| Crystal | Symmetry | Case | Method | Remark | Result |
|---|---|---|---|---|---|
| La$_{2}$YGaN | P4/mmm, #123 | neutral La-site vacancy, calculated in a cell of 30 atoms | PBEsol | - | density of states within about 0.4 eV of the Fermi level 0.610 states/eV per atom |
| Y$_{2}$HfIr$_{3}$ | P4/mmm, #123 | - | PBEsol | doubtful | density of states within about 0.4 eV of the Fermi level 0.461 states/eV per atom |
| TaW4Mo | P21/m | Sc substituting for Ta, 1 in 4 | r2SCAN | - | density of states within about 0.4 eV of the Fermi level 0.435 states/eV per atom |
| RhPdNiAl | F-43m, #216 | - | WC | - | density of states within about 0.4 eV of the Fermi level 1.145 states/eV per atom; spin polarisation near the Fermi level -49.37 %; largest spin moment on one atom 0.634 μB |
| Ca2IrPd3Sn4 | P-4m2 | Bi substituting for Sn (site 1 of 3), 1 in 16 | PBEsol | - | density of states within about 0.4 eV of the Fermi level 0.465 states/eV per atom |
| ordered Ta$_{0.625}$Nb$_{0.375}$C | R-3m, #166 | N dopant on a C site (site 1 of 4), dopant: N, 4.17% | r2SCAN | - | density of states within about 0.4 eV of the Fermi level 0.321 states/eV per atom |
| Ta$_{3}$Nb$_{4}$Fe | P4/mmm, #123 | neutral Fe-site vacancy, calculated in a cell of 32 atoms | r2SCAN | - | density of states within about 0.4 eV of the Fermi level 1.145 states/eV per atom; spin polarisation near the Fermi level -2.03 %; largest spin moment on one atom 2.363 μB |
| Pd$_{4}$Ag | R-3m, #166 | neutral Ag-site vacancy, calculated in a cell of 35 atoms | AM05 | - | density of states within about 0.4 eV of the Fermi level 1.518 states/eV per atom |